Computed values

| compound | space group | case | lab value | theory | remark | result |
|---|---|---|---|---|---|---|
| WFeCo6 | I4/mmm | cell parameters taken from WFeIr6 | - | MACE-MPA-0 (machine-learned potential) | - | bulk modulus B0 68 GPa |
| Mg6SnO8 | Fm-3m | - | - | HSE06+BSE | - | real part of the complex refractive index at 589 nm with excitonic effects 1.839 |
| PtAu2AgIn2 | R3m | - | - | PET-OMat-S (machine-learned potential) | - | volume 22.0 Å³ per atom |
| Ni2Mo3O8 | P63mc | +2% biaxial strain in the (0001) plane, other dimensions held | - | r²SCAN | doubtful: this method may have relaxed the cell to another structure than the given one | average nearest-neighbor distance ⟨dNN⟩ 1.980 Å; shortest O nearest-neighbour distance 1.882 Å; maximum distance from O to its first-shell neighbors 2.202 Å |
| Sn3Si5 | Pmm2 | - | - | PET-OMAD-S (machine-learned potential) | - | elastic-constant Debye temperature TD 301.1 K |
| NiTa2H12 | P-1 | - | - | r²SCAN+rVV10 | - | volume 6.1 Å³ per atom |
| Sr4Hf3TiO11 | Pm | - | - | GGA-PBEsol | - | ΔHf -3.21 eV per atom |
| rock-salt lithium chloride | - | - | band gap = 9.4 eV (rock salt, mostly low-temperature values) | GW (G₀W₀@PBE) | - | calculated Eg^dir 9.081 eV |
| Au2NbSe | R-3m | - | - | GGA-PBEsol | - | density of electronic states g(E) within roughly 0.2 eV on either side of the Fermi level 0.652 states/eV per atom; mean magnitude of the group velocity on the Fermi surface 3.924 10⁵ m/s; polycrystalline shear modulus in the Voigt-Reuss-Hill approximation 22.68 GPa; Young's modulus (Voigt–Reuss–Hill average) 64.14 GPa; single-crystal elastic constant C11 160.6 GPa; single-crystal elastic constant C12 87.80 GPa |
| PdCo2Sn4 | C2/m | - | - | r²SCAN | - | shortest Sn nearest-neighbour distance 2.600 Å; maximum distance from Sn to its first-shell neighbors 3.228 Å |
| SrLa2Zn3Ag3 | P-62m | - | - | PET-OMat-S (machine-learned potential) | without LO-TO splitting | top zone-centre optical mode 155 cm-1 |
| Ti4RuAu | P4/mmm | - | - | rMS-RPBEl | - | ΔHf -0.48 eV per atom |